Computed values

Task: estimate the SevenNet-l3i5+D3(BJ) (machine-learned potential) result for BaSrTi2O6 (Amm2) (remark: without LO-TO splitting).
Answer: highest-frequency Γ mode without LO–TO splitting 707 cm-1

Q: What does PBE+D3(BJ) give for monoclinic ordered WS1.25Se0.75 (Pm) ((001)-plane biaxial strain: +3%, cell clamped out of plane)?
A: The electron effective mass is 0.44 m_0.

Task: estimate the RPBE result for rhombohedral Sn2CuAu (R3) (ε_biax = +2% in the (0001) plane).
Answer: theoretical bandgap energy 0.00 eV

Q: What does PET-OMat-S (machine-learned potential) give for tetragonal RuVBa2O6 (P4/mmm)?
A: The lowest q = 0 optical phonon frequency ν_opt (minus sign if imaginary) is 101.3 cm-1.

Q: What does WC give for hexagonal Pb2RbPBr2 (P-6m2) (ε_biax = +1% in the (0001) plane) (remark: doubtful: the gap is so narrow that the bands may be crossed or inverted)?
A: The theoretical bandgap energy is 0.14 eV.

Q: What does PBE give for YAgO2 (P-6m2) (started as P-6m2)?
A: The lattice parameter a is 4.022 Å, the cell parameter along the c axis is 4.659 Å, the ρ_calc is 5.821 g cm⁻³, the average nearest-neighbour interatomic distance is 2.322 Å and the shortest interatomic distance involving Ag is 2.322 Å.

Task: estimate the PBE result for gamma′-Co3Ta.
Answer: theoretical bandgap energy 0.00 eV

Q: What does LDA give for rhombohedral C (R-3m) (initial structure: R-3m, variant 2)?
A: The relative energy vs. the P63/mmc polymorph is 5.64 meV per atom.

Task: estimate the PBEsol result for orthorhombic InPd2As (Pmn2_1).
Answer: volume per atom 17.4 Å³/atom

Q: What does PBE give for orthorhombic Ge2CO6 (C222) (cell parameters taken from Si2CO6) (remark: doubtful)?
A: The direction-averaged hole mass mh (harmonic mean) is 3.253 m_0.

Task: estimate the PET-OMat-S (machine-learned potential) result for SrCoPO2 (P4/mmm) (remark: without LO-TO splitting).
Answer: highest-frequency Γ mode without LO–TO splitting 402 cm-1

Task: estimate the PBEsol result for trigonal Mg4GeSiO8 (P3m1).
Answer: electron effective mass 0.41 m_0